Computed values

Formula	Space group	Functional	Remark	Energy of mixing from HfAu4Zn and ScAu4Zn in the C2/m structure [meV/atom]
Au₈HfScZn₂	P1̄	optB88-vdW	doubtful: it includes the strain energy of another functional's geometry	-3.298